First-principles data

Q: What does OFR2 give for Sc3Zn4Si2 in P-62m?
A: The ΔE_f is -0.58 eV per atom.

Task: estimate the GGA-PBEsol result for Ti₄CO₂N in No. 123.
Answer: ΔE_f -2.03 eV per atom

Task: estimate the MACE-MPA-0 (machine-learned potential) result for PdSnSe4 in C2/m (started as C2/m) (remark: doubtful: it includes the strain energy of another functional's geometry).
Answer: ΔE_f -0.27 eV per atom

Task: estimate the HSE06 result for In₃Ga₅Sb₅As₃ in No. 25 (remark: doubtful: it includes the strain energy of another functional's geometry).
Answer: ΔE_f -0.27 eV per atom

Task: estimate the GGA-PBEsol result for Co₂CuSn₄ in No. 12.
Answer: ΔE_f 0.14 eV per atom

Task: estimate the PET-MAD-S 1.6 (machine-learned potential) result for Mg3Hg2S3Te2 in I-4m2.
Answer: ΔE_f -0.93 eV per atom

Q: What does PBEsol+D3 give for CsRb₃P₂I₁₀ in No. 25 (remark: doubtful: it includes the strain energy of another functional's geometry)?
A: The ΔE_f is -1.12 eV per atom.

Q: What does RPA@r2SCAN give for ScAl₂BN₄ in No. 10?
A: The ΔE_f is -0.82 eV per atom.